Computed values

Within DFT-r2SCAN, monoclinic Zn2Si2AsP3 in C2, #5 (remark: signs depend on the cell's orientation) is found to have a piezoelectric polarisation per unit strain, e14 of 0.09 C m⁻², a piezoelectric polarisation per unit strain, e16 of -0.07 C m⁻², a piezoelectric polarisation per unit strain, e21 of -0.04 C m⁻², a piezoelectric polarisation per unit strain, e22 of -0.02 C m⁻², a piezoelectric polarisation per unit strain, e23 of -0.01 C m⁻² and a piezoelectric polarisation per unit strain, e25 of 0.03 C m⁻². Within r²SCAN+rVV10 and r²SCAN, MgSnAsP in Cc (remark: signs depend on the cell's orientation) is found to have a piezoelectric polarisation per unit strain, e11 of 0.01 C m⁻², a piezoelectric polarisation per unit strain, e12 of -0.04 C m⁻², a piezoelectric polarisation per unit strain, e13 of -0.02 C m⁻², a piezoelectric polarisation per unit strain, e15 of -0.11 C m⁻², a piezoelectric polarisation per unit strain, e24 of 0.12 C m⁻² and a piezoelectric polarisation per unit strain, e26 of 0.03 C m⁻².